When CuZn2In in P2_1/m is calculated with r2SCAN, the V/N is 16 Å3/atom.

When La2Pd6SnB in R-3m is calculated with r2SCAN, the V/N is 19 Å3/atom.